ordered In₀.₅Ga₀.₅F₃ in P3̄1c, no. 163
functional: r²SCAN shifted to the HSE06 gap
refractive index at 589 nm (across c): 1.48
refractive index at 589 nm (along c): 1.49

Ni₃Pt₄Zn in I4/mmm, no. 139
functional: r2SCAN
mean Bader basin volume (Ni): 10.0 Å³
mean Bader basin volume (Pt): 16.8 Å³
mean Bader basin volume (Zn): 9.8 Å³

Y₅AsSe₄ in Immm, no. 71
functional: r2SCAN
electrons per atom (filled shells, Y 4d): 2.1
electrons per atom (filled shells, As 4s): 1.5
band centre from the Fermi level (filled shells, As 4s): -11.65 eV
electrons per atom (filled shells, As 4p): 4.0
band centre from the Fermi level (filled shells, As 4p): -3.49 eV
electrons per atom (filled shells, Se 4p): 4.6

LiCoInF6 in P42nm
functional: HSE06
calculated least direct gap: 4.44 eV